Calculated properties

| crystal | space group | case | theory | calculated band gap [eV] |
|---|---|---|---|---|
| ZrGeO₄ | I4₁/amd, no. 141 | (110) surface, slab thickness = 4.7 Å | r²SCAN+rVV10 | 3.88 |
| Mg₂AgAuIn₂Te₆ | P1, no. 1 | - | evGW0@r²SCAN | 0.89 |
| zirconium aluminum nitride (Zr₃AlN) | Cmcm, no. 63 | - | r2SCAN | 0.00 |
| VCu₇Ru intermetallic | Imm2, no. 44 | - | HSE03 | 0.00 |